Computed values

## gaseous AlOI, name: iodooxoaluminium
G0W0@ωB97X-D3(BJ)//ωB97X-D3(BJ) results
remark: not checked against measurements
vertical ionization energy from occupied level 2 (counted from the HOMO, degenerate levels as one): 11.0 eV
vertical ionization energy from occupied level 3 (counted from the HOMO, degenerate levels as one): 11.6 eV
vertical ionization energy from occupied level 4 (counted from the HOMO, degenerate levels as one): 14.0 eV
vertical ionization energy from occupied level 5 (counted from the HOMO, degenerate levels as one): 22.6 eV
vertical ionization energy from occupied level 6 (counted from the HOMO, degenerate levels as one): 26.5 eV

## Ni (Fm-3m, #225), freestanding 0.73-nm-diameter nanowire oriented along the [100] direction, periodic cell containing 14 atoms
RPBE on rescaled PBEsol geometries results
remark: a lower magnetic state may have been missed
highest atom-resolved magnetic moment: 0.82 μB
minimum atomic magnetic moment m_min (negative when opposite to the largest moment): 0.68 μB
sum of local magnetic moments per 14-atom cell: 10.52 μB